Crystal  Space group  Case  Theory  Theoretical smallest direct gap [eV]  expt.
4H-SiC  -  at 10 GPa  PBE0@PBE  5.101  SiC (cubic, F-43m) at ambient pressure: smallest direct gap = 6.0 eV (300 K)
SnGe2Si3N8  C2/m  +1.2% uniaxial strain along [100]  HSE06@PBE  2.372  -
Ba2ZrTiO6  Amm2  -2% biaxial strain in the (100) plane  HSEsol  4.472  -
SnPbZr2O6  Pmm2  -  HSE06@PBE  2.501  -